Task: estimate the r²SCAN result for Zr2Ti5N8 [C2/m].
Answer: E_form -1.83 eV/atom

Task: estimate the r²SCAN result for Si: the Si(001) surface with 1 As, 2 B and 1 H added, structure 76010d.
Answer: energy difference ΔE with respect to the starting configuration -0.23 eV

Task: estimate the r²SCAN result for Li3InO3 [P-31m].
Answer: net magnetic moment μ 0.00 μB/atom

Task: estimate the r2SCAN+D4 result for 1T-SiTe2 [P-3m1].
Answer: cell volume per atom 28.1 Å³ per atom

Task: estimate the r²SCAN result for Sr2Pt2In [C2/c].
Answer: ρ 8.97 g cm⁻³, energy above the lowest-energy combination of other phases -30 meV per atom, cohesive energy 4.38 eV/atom and DOS at the Fermi level 0.34 per eV per atom

Q: What does r²SCAN give for Mo2ReSi6 [Immm]?
A: The computed band-gap energy is 0.00 eV.

Task: estimate the r2SCAN result for Al4AsSb3 on +0.9%-strained GaSb (cation first) (remark: positive if it keeps its carrier in the second material).
Answer: valence-band discontinuity ΔE_V 0.415 eV and conduction band edge offset 0.258 eV

Task: estimate the r²SCAN result for Al4GeO2(AsO4)4 [P1].
Answer: E_form -2.11 eV/atom

Q: What does r²SCAN give for DyPtP (11-22) [P-6m2]?
A: The γ_surf is 1.29 J m-2.

Task: estimate the r²SCAN result for LaAl4 [Imma].
Answer: net magnetic moment μ 0.00 μB/atom

Task: estimate the r2SCAN+D4 result for BiScO3 (0001) [R-3].
Answer: ionization energy 4.67 eV

Q: What does HSE give for CsPb2F5 [I4/mcm]?
A: The computed band-gap energy is 5.29 eV.

Q: What does GGA-PBE give for KTh4Si5 [Cmcm]?
A: The E_form is -0.53 eV/atom.

Q: What does GGA-PBEsol give for KBaScGe2O7 [Cc]?
A: The net magnetic moment μ is 0.00 μB/atom.

Task: estimate the r²SCAN result for HfO2: monoclinic HfO2 with 1 Cu, 1 F and 1 H added, and 1 O removed, in charge state +1, structure 11ff0f.
Answer: energy difference ΔE with respect to the starting configuration -1.40 eV

Q: What does HSE give for AuAcO2 [R-3m]?
A: The computed minimum direct band gap is 3.57 eV.